Computed values

According to r2SCAN+SOC, a Cd-for-Au substitution in monoclinic intermetallic TiAu4 (space group C2/m) (1 in 24) (remark: doubtful: the average over energy may be far from the value at the Fermi level itself, and can even change the other way) has a DOS within ~0.4 eV of E_F of 0.710 states/eV per atom.
At the hybrid DFT (HSE06) level, monoclinic intermetallic IrCo5 (space group Cm) shows a magnetic moment of 1.75 μB/atom.
According to r2SCAN+rVV10, Nb substituting for Sb (site 2 of 2) in hexagonal GeSb4Te7 (space group P-3m1) (1 in 16) has a substitution energy E_sub of -0.27 eV.
At the r2SCAN+D3(BJ) level, neutral Cu at an interstitial site in rhombohedral In4GaAlN6 (indium gallium aluminum nitride) (space group R3) (24-atom cell, from the pure elements) shows an energy of formation of 3.79 eV.
According to DFT-PBEsol, tetragonal intermetallic Ba2LaAu (space group P4mm) has a DOS within ~0.2 eV of E_F of 1.455 states/eV per atom, a Fermi velocity averaged over the Fermi surface of 2.519 10⁵ m/s, a G_VRH of 10.80 GPa, a Young's modulus (Voigt–Reuss–Hill average) of 27.22 GPa, an elastic stiffness constant C11 of 46.41 GPa and an elastic stiffness constant C12 of 12.29 GPa.
According to hybrid DFT (HSE06), a neutral Sn vacancy in tetragonal intermetallic Au2Cu2Sn (space group P4/mbm) (30-atom cell) has a DOS within ~0.4 eV of E_F of 0.237 states/eV per atom.
According to hybrid DFT (HSE06), a neutral C vacancy (next to 3 Ta and 3 Ti) in trigonal VTiTaC3 (vanadium titanium tantalum carbide) (space group P3m1) (24-atom cell) has a DOS within ~0.4 eV of E_F of 0.302 states/eV per atom.
At the OFR2 level, monoclinic Sc2CrC2 (scandium chromium carbide) (space group C2/m) shows a DOS within ~0.4 eV of E_F of 0.595 states/eV per atom.